DFT results

beryllium cadmium telluride (BeCd3Te4) in I-42m, gallium replacing cadmium (site 1 of 2), sublattice concentration 1/15 | DFT-r2SCAN | lattice constant a: 6.342 Å | lattice constant c: 12.56 Å | mean distance from the doped site to its 4 nearest neighbours: 2.851 Å | change in volume per atom: 0.050 %
TiAl2 in I41/amd, Mn substituting for Al (next to 8 Al and 4 Ti), 1 in 16 | DFT-PBEsol | lattice constant a: 3.921 Å | lattice constant c: 23.99 Å | mean distance from the doped site to its 12 nearest neighbours: 2.748 Å | change in volume per atom: -1.193 %